With r2SCAN-D4/SMD//B3LYP-D4 with no outer waters and a literature proton hydration energy, we obtain for the acid dissociation [WOF4(H2O)] ⇌ [WOF4(OH)]⁻ + H⁺ in water (remark: the same calculation in ωB97M-V/SMD missed its lab check; the method's mean absolute error on like measurements is 4.0 log units) a −log K_a at 25 °C of -4.8.
With r2SCAN-D4/SMD//B3LYP-D4 with 12 explicit outer waters, we obtain for the aqueous equilibrium C6H5N3 ⇌ C6H4N3⁻ + H⁺ (ligand, in any protonation state: benzotriazole) (remark: the method's mean absolute error on like measurements is 2.0 log units) a −log K_a at 25 °C of 6.3.
With DLPNO-CCSD(T)/CBS//B3LYP-D4 plus ωB97M-V/SMD solvation with no outer waters and a literature proton hydration energy, we obtain for the aqueous equilibrium [Sb(OH)3] + H2O ⇌ [Sb(OH)4]⁻ + H⁺ (remark: the same calculation in ωB97M-V/SMD missed its lab check; the method's mean absolute error on like measurements is 4.4 log units) a −log K_a at 25 °C of 18.7.
With DLPNO-CCSD(T)/CBS//B3LYP-D4 plus ωB97M-V/SMD solvation with no outer waters and a literature proton hydration energy, we obtain for the deprotonation of aqueous C4H6NO4⁻ to give C4H5NO4²⁻ and H⁺ (ligand, in any protonation state: L-aspartate) (remark: the same calculation in ωB97M-V/SMD missed its lab check; the method's mean absolute error on like measurements is 3.2 log units) a −log K_a at 25 °C of 13.9.
With ωB97M-V/C-PCM//B3LYP-D4 with no outer waters and a literature proton hydration energy, we obtain for the acid dissociation [CeF3(H2O)3] ⇌ [CeF3(OH)]⁻ + H⁺ + 2 H2O in water (remark: the same calculation in ωB97M-V/SMD missed its lab check) a −log K_a at 25 °C of 15.5.
With r2SCAN-D4/SMD//B3LYP-D4 with 12 explicit outer waters, we obtain for the aqueous equilibrium [Pd(OH)3(H2O)]⁻ ⇌ [Pd(OH)4]²⁻ + H⁺ (remark: the same calculation in ωB97M-V/SMD missed its lab check; the method's mean absolute error on like measurements is 2.6 log units) a −log K_a at 25 °C of 10.0.
With ωB97M-V/SMD//B3LYP-D4 with 12 explicit outer waters, we obtain for the ionization equilibrium [WOF4(OH)]⁻ ⇌ H⁺ + [WO2F4]²⁻ in water (remark: this method missed its lab check; the method's mean absolute error on like measurements is 1.6 log units) a −log K_a at 25 °C of -2.1 and a standard reaction free energy ΔG° at 25 °C of -11.9 kJ mol⁻¹.
Calculations on the acid dissociation [MoO2(C6H5O2)(OH)(H2O)] ⇌ [MoO2(C6H4O2)(OH)(H2O)]⁻ + H⁺ in water (ligand, in any protonation state: catecholate) with ωB97M-V/SMD//B3LYP-D4 with 12 explicit outer waters (remark: this method missed its lab check; the method's mean absolute error on like measurements is 1.6 log units) yield a −log K_a at 25 °C of 6.3 and a standard reaction free energy ΔG° at 25 °C of 36.2 kJ mol⁻¹.
Calculations on the aqueous equilibrium [MnO2(OH)2] ⇌ [MnO3(OH)]⁻ + H⁺ with LC-ωPBE-D3(BJ)/SMD//B3LYP-D4 with no outer waters and a literature proton hydration energy (remark: the same calculation in ωB97M-V/SMD missed its lab check; the method's mean absolute error on like measurements is 4.1 log units) yield a −log K_a at 25 °C of 0.3.
With PBE0-D3(BJ)/SMD//B3LYP-D4 with no outer waters and a literature proton hydration energy, we obtain for the reaction [Ga(C5H7O2)(H2O)4]²⁺ ⇌ [Ga(C5H7O2)(OH)(H2O)3]⁺ + H⁺ in aqueous solution (ligand, in any protonation state: acetylacetonate) (remark: the same calculation in ωB97M-V/SMD missed its lab check; the method's mean absolute error on like measurements is 4.1 log units) a −log K_a at 25 °C of 1.0.
With ωB97M-V/C-PCM//B3LYP-D4 with no outer waters and a literature proton hydration energy, we obtain for the aqueous equilibrium [MoO2(HPO4)(OH)(H2O)2]⁻ ⇌ [MoO2(PO4)(OH)(H2O)]²⁻ + H2O + H⁺ (ligand, in any protonation state: phosphate) (remark: the same calculation in ωB97M-V/SMD missed its lab check) a −log K_a at 25 °C of 5.4.
With r2SCAN-D4/SMD//B3LYP-D4 with 12 explicit outer waters, we obtain for the acid-base equilibrium [SbF3(OH)]⁻ + H2O ⇌ H⁺ + [SbF3(OH)2]²⁻ in water (remark: the same calculation in ωB97M-V/SMD missed its lab check; the method's mean absolute error on like measurements is 2.6 log units) a −log K_a at 25 °C of 7.1.